DFT (LDA) predicts that SbB2P3 in Cmcm has a density of states N(E) averaged over approximately EF ± 0.4 eV of 0.301 states/eV per atom.
PBE+D3(BJ) predicts that LaVSe4 in P-6m2 has an E_f of -0.74 eV atom⁻¹.
rev-vdW-DF2 gives Cd3SnSe2Te2 in P4mm (remark: doubtful) a c of 11.90 Å.
DFT-PBEsol predicts that RuNiCo2Si8 in Pmm2 has a computed band-gap energy of 0.00 eV.